DFT results

4-layer stack of InSe in AbbA BccB AbbA BccB stacking, site letters run upward, anions uppercase, external field D/ε0 measured along the upward normal, nuclei fixed, step = V_above − V_below in vacuum once the external field's own potential is taken out; HSE06 on r2SCAN+rVV10 geometries (remark: not checked against measurements); step in electrostatic potential at an applied E-field of 0 V nm⁻¹: 0.3 mV; step in electrostatic potential at an applied E-field of 2 V nm⁻¹: 5728.5 mV